First-principles data

crystal	theory	remark	zone-center LO phonon frequency [cm-1]
perovskite KMgF3	DFT (PBE)	the highest of several	519